Task: estimate the rev-vdW-DF2 result for SrPdSb in P6̄m2.
Answer: volume 27.3 Å3/atom

Task: estimate the rVV10 result for HfSn₂S₆ in P3̄1m.
Answer: volume 23.7 Å3/atom

Task: estimate the rMS-RPBEl result for InSn in P4/mmm (pressure: 4 GPa).
Answer: volume 25.0 Å3/atom

Q: What does TM give for Fr₂AgYBr₂Cl₄ in I4/mmm?
A: The volume is 31.9 Å3/atom.